DFT results

According to DFT-r2SCAN, orthorhombic CO2Ti3 (Fddd) has a width of the hyperbolic range of photon energy of 0.00 eV, a chroma C* of 9, a lightness L* of 85.7, a redness a* of -1, a yellowness b* of 9 and a least plasma energy over polarisations of 2.44 eV.

At the DFT-r2SCAN level, cubic ScNi intermetallic (Pm-3m) shows a width of the hyperbolic range of photon energy of 0.00 eV, a chroma C* of 8, a lightness L* of 64, a redness a* of 7, a yellowness b* of -4 and a least plasma energy over polarisations of 6.58 eV.